DFT results

crystal, case, method, remark, log10 of the ratio of the uptake rate on Mo(110) to that on Ta₂O₅ at 250 °C, log10 of the ratio of the uptake rate on Mo(110) to that on Ta₂O₅ at 400 °C
clean Mo(110) vs. amorphous Ta₂O₅ with 4.7 OH/nm², "initial uptake of MoCl5 after the inhibitor pyridine (100 Pa; a layer with a one-molecule gap in each cell wherever it stays), precursor partial pressure 10 Pa", transition-state theory on optB88-vdW//r2SCAN+rVV10 (no better than guessing on published processes), "r2SCAN+rVV10 missed its lab check on sticking probabilities; first steps on ideal surfaces, not a film's selectivity; one patch of a glass that a learned potential made; the slab has a lower form; this approach missed its lab check on selectivity; uptake on Mo(110) may be too high; uptake on Ta2O5 may be too high", 0.0, -0.1